{"compound": "Ru2RhPt6", "space_group": "C2/m", "method": "r²SCAN", "Ru 4d partial density of states at the Fermi level per eV per Ru atom": 1.49, "Rh 4d partial density of states at the Fermi level per eV per Rh atom": 1.53, "Pt 5d partial density of states at the Fermi level per eV per Pt atom": 1.16}
{"compound": "Y₃Pt₂", "space_group": "#127", "method": "r²SCAN", "Y 4d partial density of states at the Fermi level per eV per Y atom": 0.62, "Pt 5d partial density of states at the Fermi level per eV per Pt atom": 0.11}